Calculated properties

r²SCAN predicts that a substitutional Cr impurity at the Al site (CrAl) in tetragonal AlInP₂ (P-4m2) has a Cr local moment for q = -1 (PAW sphere) of 3.21 μB and a Cr local moment for q = -2 (PAW sphere) of 3.48 μB.
HISS gives V_N near the interfaces of SiO₂ on polar-terminated Al₀.₂₅Ga₀.₇₅N (3.2 Å into the Al0.25Ga0.75N from interface 2, the N face, (000-1), of Al0.25Ga0.75N against SiO2, at a site bonded to 2 Al + 2 Ga, Fermi level at the VBM of Al0.25Ga0.75N, against N2 molecules) (remark: one site in one model; includes a wider rearrangement of the stack; not converged with the cell's size; not checked against measurements) a formation energy of the +1 charge state of 0.75 eV and a formation energy of the 0 charge state of 4.86 eV.
HSE06 on r2SCAN geometries predicts that an O atom (bonded to 3 Zn; 3.14 Å from the defect) at an O vacancy holding two H (charge 0; as two H on metals; the missing O was bonded to 1 Ga and 3 Zn; nearest metals Zn at 2.0 Å, Ga at 2.2 Å, Zn at 2.3 Å, Zn at 2.3 Å and Ga at 3.3 Å) in a-GaZnO (Ga:Zn = 1:2) (remark: such values missed their lab check; a learned potential made the glass) has a C_Q(¹⁷O) of 4.42 MHz.
r2SCAN+rVV10 predicts that W_5 supported on hydroxylated α-Al₂O₃ (0001) with 15.3 bridging OH/nm² (putative global minimum, unreacted with the surface) (remark: this method missed its lab check; the intact adatom is only metastable; rests on an intact structure that is metastable against reacting with the surface) has an E_b/n relative to isolated adatoms (positive = attractive) of 3.65 eV.
PBEsol predicts that sulfur atoms randomly occupying aluminum lattice sites in tetragonal Al₂Cu (I4/mcm) (4% of Al sites, equivalent to 2.9 per 100 total lattice sites) (remark: many defects may have changed form on relaxing) has an RMS atomic displacement from lattice sites of 0.13 Å and a peak principal strain w.r.t. the perfect crystal of equal volume, any cell, error up to 2 percentage points of 0.6 %.
rev-vdW-DF2 gives the band of the rock of SH2 bonded to Zn (mixed with the wag of SH2 bonded to Zn; the lower in wavenumber of 2 such; one mode per cell) at the reacting site after the step S-H* + HfCl4 → S-HfCl3* + HCl on H₂S-covered zinc-blende ZnS(110) (one molecule per topmost Zn, degree of dissociation into SH and H equal to 1/3) (simulation cell of 1.2 nm²) (remark: the product may have lower forms) a harmonic vibrational frequency of 582 cm^-1.
r2SCAN + T-matrix and Boltzmann transport predicts that a substitutional W impurity at the In site (WIn) in InN (q = +3, defect density 1×10²⁰ cm⁻³, without phonon-carrier scattering) (remark: this method missed its lab check on dopants that give free carriers; the defect's scattering is probably a little low) has an avg. phonon-defect scattering rate (ΔIFC only, f = 0.5 THz) of 0.019 ns⁻¹, an avg. phonon-defect scattering rate (ΔIFC only, f = 1 THz) of 0.34 ns⁻¹, an avg. phonon-defect scattering rate (ΔIFC only, f = 1.5 THz) of 2.1 ns⁻¹, an avg. phonon-defect scattering rate (ΔIFC only, f = 2 THz) of 8.8 ns⁻¹, an avg. phonon-defect scattering rate (ΔIFC only, f = 3 THz) of 64 ns⁻¹ and an avg. phonon-defect scattering rate (ΔIFC only, f = 4 THz) of 84 ns⁻¹.
LAK on r2SCAN geometries predicts that an O atom (bonded to 2 In and 1 Ga; 3.88 Å from the defect) at interstitial H (charge +1; as a hydroxyl; nearest metals Ga at 2.4 Å, In at 2.5 Å, Ga at 2.5 Å, Ga at 2.8 Å and Ga at 3.0 Å) in amorphous In-Ga-Zn oxide (In:Ga:Zn = 2:3:1) (remark: such values missed their lab check; a learned potential made the glass; includes a lasting rearrangement of the glass) has a C_Q(¹⁷O) of 4.35 MHz.
DD-r2SCAN gives a pair made of a substitutional Sn impurity at the Si site and a substitutional N impurity at the O site (SnSi–NO) in quartz (SiO₂) (P3₂21) (charge-state-specific ground-state geometry) (remark: not checked against measurements) a defect relaxation volume in charge state -1 at E_F = E_VBM of 19.0 Å3, an Ω_rel for q = -1 with E_F at the conduction-band minimum of -1.6 Å3, a rate of change of the formation energy with equibiaxial tensile strain in (001), charge -1, Fermi level at the top of the valence band of -91 meV/%, a strain sensitivity of the defect formation energy under [100] uniaxial tensile stress, signed minimum over orientations (q = -1, Fermi level at VBM) of -69 meV/% and a maximum strain derivative of the defect formation energy over orientations, uniaxial tension along [100], charge state -1, Fermi level at the VBM of 6 meV/%.
r2SCAN+rVV10 gives a surface Al atom (bonded to 4 Al, and to C of the adsorbate; 0.4 Å above the adsorbate-free surface's top heavy atom; one of 2 alike) beside the adsorbed product of the step Et* → CH2=CH2* + H* (earlier: Et is adsorbed alone) on clean Al(111) surface (areal coverage of 0.91 per square nanometer) (remark: the product may have lower forms) a smallest bonded Al–Al distance of 2.76 Å, an upper end of the Al–Al bond-length range of 2.93 Å and a d(Al–C_ads) of 2.04 Å.
rev-vdW-DF2 gives an ordered monolayer of the phosphonic acid C6H7O3P (R-PO(OH)2 → RPO3H* + ½ H2, R = phenyl) on bare Nb(110) surface (grafting density 4.34 molecules/nm², 2 per simulation cell) (remark: this kind of calculation missed its lab check; such tilts were far too large) an average tail tilt angle from the surface normal of 24.5 deg.
PBEsol on HSE06 geometries predicts that a pair made of a substitutional W impurity at the Hf site and a substitutional La impurity at the Zr site (WHf–LaZr) in ZrHfO₄ (Pc) (polar orthorhombic phase, Hf and Zr in alternate (001) planes, charge -1, spin 1, about C1 symmetry, nucleus: Hf with 7 O at 2.02 to 2.26 Å, 3.47 Å from the atom with the most spin) (remark: hardly checked against measurements for such a metal; the isotropic part lacks core polarization) has an isotropic component of the ¹⁷⁷Hf hyperfine tensor of 6.53 MHz and an axial part (A∥ − A_iso)/2 of the ¹⁷⁷Hf hyperfine tensor of 0.28 MHz.